At the DFT (r2SCAN) level, Co substituting for Ni in ZrIr2Ni [P4/mmm] (1 in 8) shows an energy of substitution of 0.4 eV. According to TM, Te substituting for Se (site 4 of 4) in Mo2RuSe4 [P-1] (1 in 16) (remark: doubtful: it includes the strain energy of another functional's geometry) has an energy of substitution of 0.6 eV. At the DFT-PBEsol level, Co substituting for W in delta-WN [P-6m2] (1 in 18) shows an energy of substitution of -1.0 eV. According to DFT-PBEsol, Mn_Sc (site 1 of 2) in Sc₂TiO₅ [Cmc2₁] (1-in-12 replacement) has an energy of substitution of 5.3 eV. At the r²SCAN+D3(BJ) level, Te_As in chalcopyrite BeGeAs₂ (1-in-20 replacement) shows an energy of substitution of 1.3 eV. At the PET-MAD-S 1.6+D3(BJ) (machine-learned potential) level, Cd substituting for Ga (site 3 of 5) in Ga5P4Sb [Cm] (1 in 15) shows an energy of substitution of 0.9 eV. At the hybrid DFT (HSE06) level, Cd_Cu (next to 8 Al and 4 Pt) in Pt₃Cu₂Al₃ [P4mm] (1-in-8 replacement) shows an energy of substitution of 0.7 eV. At the PET-OMat-S (machine-learned potential) level, Zr substituting for Ta in TiTaV2Ge2 [P4mm] (1 in 4) shows an energy of substitution of -0.7 eV. At the r²SCAN+D3(BJ)-ATM level, Ge_Bi (site 1 of 2) in BiO₂ [Pnna] (1-in-16 replacement) shows an energy of substitution of 0.9 eV. At the SevenNet-0 (machine-learned potential) level, Si_P in RbKAuP [Ama2] (1-in-8 replacement) shows an energy of substitution of 1.2 eV. According to hybrid DFT (HSE06), Li substituting for Pd in MgRh2PdB [P2/m] (1 in 6) (remark: doubtful: it includes the strain energy of another functional's geometry) has an energy of substitution of 0.1 eV. According to DFT (r2SCAN), La_Eu in cubic perovskite CsEuF₃ (1-in-8 replacement) (remark: doubtful: it includes the strain energy of another functional's geometry) has an energy of substitution of 1.2 eV. At the WC level, S substituting for O (site 5 of 7) in LaTi3O7 [P21/m] (1 in 28) (remark: doubtful: it includes the strain energy of another functional's geometry) shows an energy of substitution of 3.8 eV. At the MACE-MPA-0 (machine-learned potential) level, Br_Se in AgAlGeSe₄ [I-4] (1-in-20 replacement) shows an energy of substitution of -0.1 eV. At the DFT (r2SCAN) level, Al_B in Sc₂VIr₅B₂ [P4/mbm] (1-in-8 replacement) (remark: doubtful) shows an energy of substitution of 0.7 eV. At the DFT (LDA) level, Ga substituting for Pt (next to 8 Al, 1 Cu, 4 Ni and 1 Pt) in Pt2Ni3CuAl6 [Cm] (1 in 6) (remark: doubtful: it includes the strain energy of another functional's geometry) shows an energy of substitution of 2.7 eV. According to SevenNet-l3i5 (machine-learned potential), V substituting for Se (site 2 of 2) in γ-GaSe [R3m] (1 in 14) (remark: doubtful: it includes the strain energy of another functional's geometry) has an energy of substitution of 3.8 eV. According to MS-PBEl, Sc_Ti in L12 TiPd₃ (1-in-8 replacement) (remark: doubtful: it includes the strain energy of another functional's geometry) has an energy of substitution of -1.1 eV. According to PET-MAD-S 1.6 (machine-learned potential), Ge_Ga in PdNiGa [P4/nmm] (1-in-8 replacement) has an energy of substitution of 0.0 eV. According to hybrid DFT (HSE06), Ca_Mg in MgZn₂S₂Te [Imm2] (1-in-5 replacement) (remark: doubtful: it includes the strain energy of another functional's geometry) has an energy of substitution of -0.7 eV. At the rev-vdW-DF2 level, Ga_Zn in CaZnTeO₅ [C2/c] (1-in-4 replacement) (remark: doubtful: it includes the strain energy of another functional's geometry) shows an energy of substitution of -0.9 eV. At the DFT-PBEsol level, Si substituting for Al (site 3 of 6) in GaAl3N3P [Cm] (1 in 12) shows an energy of substitution of 1.9 eV. At the OFR2 level, As substituting for Te (next to 2 Hg and 2 Zn) in HgZn3Te4 [Pmm2] (1 in 16) (remark: doubtful: it includes the strain energy of another functional's geometry) shows an energy of substitution of 0.9 eV. At the HSE06+D3(BJ) level, Cl_S (site 1 of 2) in AsS [P2₁2₁2₁] (1-in-16 replacement) shows an energy of substitution of 0.2 eV.